Computed values

| compound | space group | theory | lowest optical-branch frequency at the BZ center (negative for an imaginary mode) [cm⁻¹] |
|---|---|---|---|
| trigonal SrBa₂F₆ | P-3m1 | SevenNet-l3i5 (machine-learned potential) | 57.91 |